First-principles data

[r²SCAN on r²SCAN+rVV10 geometries] hydroxylated bixbyite In2O3(111), with 3.4 bridging OH per nm², surface In atom (bonded to 4 O, and to Cl of the adsorbate; 1.6 Å below the adsorbate-free surface's top heavy atom) beside reacted HfCl4 (split into Cl3Hf (on In and O) and Cl (on In)), coverage 0.56 per nm² (remark: other products may be lower): ground-state partial charge on In from Bader analysis = 1.89 e, In Bader charge (core-hole state, incl. hole charge) = 2.30 e
[r²SCAN on r²SCAN+rVV10 geometries] bare In0.5Ga0.5As(110), surface In atom (bonded to 3 As, and to N of the adsorbate; 0.4 Å below the adsorbate-free surface's top heavy atom) beside intact adsorbed SiMe3(NMe2), coverage 0.69 per nm² (remark: the alloy is an ordered stand-in): ground-state partial charge on In from Bader analysis = 0.88 e, In Bader charge (core-hole state, incl. hole charge) = 0.98 e
[r2SCAN meta-GGA] wurtzite GaN (No. 186), aluminum incorporated on the gallium sublattice adjacent to indium incorporated on the gallium sublattice (AlGa–InGa), charge 0, atom: In with 4 N at 2.11 Å, part of the defect: ground-state q_Bader(In) = 1.54 e